Ca3ScPt4 (P4/mmm) by DFT (r2SCAN) -> bulk modulus B0 88 GPa